1. the gas-phase ion-pair formation e⁻ + disilazane → SiH3NHSiH2⁺ + H⁻ + e⁻: B2GP-PLYP-D3(BJ)//ωB97X-D3(BJ) (remark: not checked against measurements) 0 K thermochemical limit for the reaction 9.81 eV
2. shorted ferroelectric capacitor with P4mm KNbO3(001) meeting the terminal Ir plane of IrAl(001) at both interfaces, abrupt interfaces, CsCl-type IrAl strained to match a single-domain, KO-terminated film of 17 cation planes: spin-polarized r2SCAN+rVV10 on geometries relaxed without spin (remark: the same calculation in HSE06 missed its lab check; the electrode is strained by up to 6.1%; sensitive to the k-mesh; carriers spilled into the film in r2SCAN+rVV10, so barriers and fields reflect a pinned band edge, not the interface) Schottky barrier for electrons ΦBn (P away from the contact) 0.49 eV, electron Schottky barrier height with polarization pointing toward the interface -0.31 eV, Schottky barrier for holes ΦBp (P away from the contact) 1.49 eV, depth of the valence-band maximum below the electrode Fermi level (P toward the interface) 2.29 eV
3. theta-copper dialuminide: TASK (remark: not checked against measurements) combined area of the spin-up and spin-down Fermi surfaces 36.4 Å⁻², average carrier speed at the Fermi level 12.3 ×10⁵ m/s, N(EF) 0.293 states/(eV atom)
4. P21/c ZrO2 with 9.38% of the cations replaced by Ba, charge-balanced by O vacancies at 4.69% site concentration, cell and ions relaxed to zero stress, single Zr29Ba3O61 SQS cell: r2SCAN+rVV10 (remark: not checked against measurements) Hill-averaged bulk modulus 148 GPa, arithmetic mean of the Voigt and Reuss shear moduli 76 GPa